- tetragonal UNpIr<sub>6</sub> (#123): DFT (r2SCAN) average volume per atom 16.5 A^3/atom
- Rb2KRhH6 (Fm-3m): DFT (r2SCAN) highest H NQR frequency 0.059 MHz
- tetragonal Rb<sub>2</sub>Cu<sub>2</sub>TiS<sub>4</sub> (#132): DFT (r2SCAN) bulk modulus K 37 GPa
- tetragonal CuMgSi<sub>4</sub>O<sub>10</sub> (#130): DFT (r2SCAN) DOS effective mass m<sub>d</sub>* of the conduction band 20 m0, effective density of states in the conduction band at 300 K 2.3e+21 per cm³, E(next same-spin CB) − E(lowest CB) 0.00 eV, spin splitting between the conduction band edges 2.26 eV, m<sub>h</sub>* 6.2 m0, density-of-states mass m<sub>d</sub>* for holes 3.8 m0
- NbVAu (Cm): DFT (r2SCAN) maximum integrated spin magnetization within an atomic sphere 1.68 μB
- Os(NH3)4(NO)Cl3 (I4mm): r2SCAN+rVV10 DOS effective mass m<sub>d</sub>* of the conduction band 12 m0, effective density of states in the conduction band at 300 K 1e+21 per cm³, CB1–CB2 separation 0.00 eV, m<sub>h</sub>* 9.0 m0, density-of-states mass m<sub>d</sub>* for holes 6.8 m0, effective density of states at the valence band edge at 300 K 4.5e+20 per cm³
- Y3PdAl3 (C2/m): DFT (r2SCAN) V<sub>zz</sub>(Pd) -6.01 ×10²¹ V/m², palladium electric field gradient (EFG) asymmetry parameter 0.62, modulus of the palladium nuclear quadrupole coupling e²Qq/h 95.8 MHz, highest Pd NQR frequency 27.0 MHz
- orthorhombic ZrRu<sub>6</sub>Al<sub>5</sub> (#71): DFT (r2SCAN) modulus of elasticity in shear 104 GPa, E 268 GPa, transverse contraction ratio 0.29, calculated density 8.25 g cm⁻³, bulk modulus of elasticity 214 GPa, elastic anisotropy (universal index) 0.04
- tetragonal ThGeSe (#139): DFT (r2SCAN) E<sub>F</sub>-referenced center of mass of the occupied Ge 4p partial DOS -2.26 eV, number of electrons in occupied 4p states per Se atom 4.4, E<sub>F</sub>-referenced center of mass of the occupied Se 4p partial DOS -3.71 eV
- X2-Lu2SiO5 (C2/c): r2SCAN shifted to the HSE06 gap long-wavelength index of refraction 1.80, electronic part of the relative permittivity (ε<sub>el</sub>) 3.25, n at 589 nm 1.82, optical birefringence (λ → ∞) 0.022, 589 nm birefringence 0.023, reciprocal dispersive power 61; vs observed: refractive index = 1.82 (298 K, Ce-activated)
- tetragonal La<sub>2</sub>Rh<sub>4</sub>GaSi<sub>3</sub> (#115): DFT (r2SCAN) real permittivity ε′ at 633 nm -2.0, imaginary part of the dielectric constant at a wavelength of 633 nm 14
- orthorhombic TiCuZn<sub>6</sub> (#38): DFT (r2SCAN) partial DOS of Ti 3d states at E<sub>F</sub> per eV and Ti atom 1.52, partial DOS of Cu 3d states at E<sub>F</sub> per eV and Cu atom 0.090, partial DOS of Zn 3d states at E<sub>F</sub> per eV and Zn atom 0.010
- Ba3YbInS6 (R-3c): r2SCAN+rVV10 average volume per atom 26.2 A^3/atom
- rhombohedral Li<sub>2</sub>BeF<sub>4</sub> (#148): r2SCAN+SOC r2SCAN gap with SOC 8.59 eV
- tetragonal Ba<sub>2</sub>CoPdN (#123): DFT (r2SCAN) average volume per atom 23.3 A^3/atom
- cubic Rb<sub>2</sub>UPuSe<sub>6</sub> (#225): r2SCAN+rVV10 magnitude of the U spin magnetic moment with spin-orbit coupling 0.28 μB, magnitude of the Pu spin magnetic moment with spin-orbit coupling 3.96 μB, total spin moment (SOC included) 3.82 μB per formula unit